compound & case & method & remark & Re Bader charge [e] & volume of the Bader basin of Re [Å3] & magnetic moment of the rhenium atom, m(Re) [μB] & d$_{min}$(Re–X), X = any neighbouring atom [Å] \\
\hline
amorphous Ni$_{50}$Ta$_{50}$ with one Ni atom replaced by Re & unweighted average over sites & r2SCAN meta-GGA & a learned potential made the glass & -1.04 & 18.6 & 0 & 2.45 \\